First-principles data

crystal	space group	system	theory	result
TiFe₂Sn	P4/mmm	-	DFT (r2SCAN)	heat of formation 0.04 eV/atom
Zr₃Bi₂Ga	Cmcm	-	PET-OMAD-S (machine-learned potential)	volume 23.0 Å³/atom
Ba₂HfGeO₆	P4/mmm	-	DFT-PBEsol	m_h* (harmonic average over directions) 1.330 m0; median ħω of optical transitions 8.839 eV
Ba₂ScFeO₆	P4/mmm	FM configuration	hybrid DFT (HSE06)	largest atomic spin magnetic moment 3.126 Bohr magnetons
MgScIr₄	F-43m	-	hybrid DFT (HSE06)	calculated energy gap 0.00 eV
MnPdSb4	P2/m	spins parallel	HSEsol	net magnetization 0.41 Bohr magnetons per atom
BeMg3S4	P-43m	-	hybrid DFT (HSE06)	volume 20.3 Å³/atom
CsClF	I4/mmm	-	PBEsol+D3	volume 27.6 Å³/atom
C18H4F4N4S4	P-1	at 4.5 GPa	HSE06+D3	calculated energy gap 1.55 eV
Pb₅S₂Se₂Te	C2/m	-	DFT (r2SCAN)	volume 29.3 Å³/atom
AgCdSeF	P4/nmm	-	hybrid DFT (HSE06)	calculated energy gap 0.00 eV
HfCuSiAs	P4/nmm	-	SOGGA	volume 15.3 Å³/atom